{"compound": "AsO₆SbSc₂", "space_group": "R3m", "system": "under biaxial strain of +0.8% in the (10-10) plane", "method": "PBEsol", "strain energy per atom [meV/atom]": 0.713, "⟨σ_∥⟩ (tension positive) [GPa]": 0.984}
{"compound": "Cs2PbBrI3", "space_group": "Immm", "system": "+0.8% biaxial strain in the (001) plane", "method": "r2SCAN", "length of lattice vector a [angstrom]": 5.981, "cell parameter along the b axis [angstrom]": 6.309, "c [angstrom]": 19.41, "volumetric mass density [g/cc]": 4.234, "avg. NN distance r_NN [angstrom]": 3.318, "min. Br–1NN distance [angstrom]": 2.991}